Computed values

orthorhombic ZnSiN2 [Pna21] / DSH (remark: doubtful: differences from other cells or methods may come from unequal k-meshes, smearings or other settings) / calculated bandgap 5.55 eV
orthorhombic Al1 Ga1 Zr1 [Pmma] / HSE06 hybrid DFT / calculated bandgap 0.00 eV
trigonal C5 Si3 Ta2 [P3m1] / DFT-LDA / calculated bandgap 0.00 eV
RuNiGaSi [Pmmm], on the lattice of RuNiGaAl / HSE06 hybrid DFT / calculated bandgap 0.00 eV
ZrS2 [C2/m] / RS-DDH / calculated bandgap 1.63 eV; vs experiment: ZrS2 (P-3m1): band gap = 1.68 eV (n-type)
PbHgS2 [P21/m], on the lattice of PbSnS2 / rVV10 / calculated bandgap 0.42 eV
TiAuIn [F-43m] / evGW0@r²SCAN / calculated bandgap 0.55 eV
tetragonal Cu1 O1 S1 Sc1 [P4/nmm] / HSE06 hybrid DFT / calculated bandgap 2.68 eV